DFT results

Compound  Space group  System  Method  Theoretical E_gap [eV]
SrBaCs2Te2F2  P4mm  -  PBEsol  1.18
SrAs2S4  P1  -  HSE06  2.26
intermetallic Sc3Au2Ga4  C2/m  -  HSE06  0.00
TaHfS2Se2  Cm  free-standing 2D crystal, 2L  HISS  0.00